Task: estimate the PBEsol result for Cr1 Ge6 Sn6 Te13(11$\bar{1}$) surface [P1, #1].
Answer: surface energy per unit area 0.39 J/m^2

Q: What does r2SCAN give for the (001) surface of ScTa2N [I4/mmm]?
A: The surface energy per unit area is 1.81 J/m^2.

Q: What does r2SCAN give for La1 O4 Rb1 Si1(001) surface [Pnma, #62]?
A: The surface energy per unit area is 0.77 J/m^2.

Q: What does r2SCAN+rVV10 give for Ba2 F1 In1 Sb2(111) surface [P2$_1$2$_1$2$_1$, #19] (remark: may be polar)?
A: The surface energy per unit area is 0.66 J/m^2.

Task: estimate the r2SCAN+U result for the (01-13) surface of Mn2Cr5SbO12 [P-3m1] (remark: may be polar).
Answer: surface energy per unit area 1.51 J/m^2

Task: estimate the r2SCAN+rVV10 result for In32 Nb1 Sn16 Te15(120) surface [P$\bar{4}$, #81].
Answer: surface energy per unit area 0.46 J/m^2

Q: What does r2SCAN give for Nd2 O3(11$\bar{2}$0) surface [R$\bar{3}$c, #167]?
A: The surface energy per unit area is 1.15 J/m^2.

Q: What does r2SCAN give for Nb1 Tc4 Ti3(213) surface [I4/mmm, #139]?
A: The surface energy per unit area is 3.00 J/m^2.

Q: What does r2SCAN+rVV10 give for the (100) surface of PaOI3 [C2/m]?
A: The surface energy per unit area is 0.14 J/m^2.

Task: estimate the r2SCAN result for the (101) surface of Sr2Ag5Sn3 [Ibam].
Answer: surface energy per unit area 0.65 J/m^2

Task: estimate the r2SCAN result for Hf5 P10 Pa2 U2(001) surface [P$\bar{1}$, #2].
Answer: surface energy per unit area 1.43 J/m^2

Task: estimate the r2SCAN result for distorted perovskite SrHfS$_3$(010) surface.
Answer: surface energy per unit area 0.69 J/m^2

Q: What does r2SCAN give for B1 Sc1 Tl2(0001) surface [R$\bar{3}$m, #166]?
A: The surface energy per unit area is 0.15 J/m^2.

Task: estimate the r2SCAN result for Ir2 Os1(310) surface [Cmcm, #63].
Answer: surface energy per unit area 2.95 J/m^2

Task: estimate the r2SCAN result for Ge1 Mn4 P1(001) surface [Pnma, #62].
Answer: surface energy per unit area 1.51 J/m^2

Task: estimate the r2SCAN result for Ag1 Hg3 Pd4(100) surface [P4/mmm, #123].
Answer: surface energy per unit area 1.01 J/m^2